First-principles data

[r2SCAN+rVV10] MoSi2(001)/OsSi(100) interface: shortest nearest-neighbour distance across the interface = 2.28 Å, interfacial dipole energy = -0.206 eV
[DFT (r2SCAN)] Si(100) with a Ru2Si overlayer, with segregated As: energy per unit interface area = -0.0424 J m-2